First-principles data

Within DFT-LDA, cubic ScRhCoIn (No. 216) (remark: doubtful: it includes the strain energy of another functional's geometry) is found to have a formation enthalpy of -0.57 eV atom⁻¹.

Within PET-OMAD-S (machine-learned potential), tetragonal WPt<sub>3</sub>CuAg (No. 139) is found to have a formation enthalpy of -0.14 eV atom⁻¹.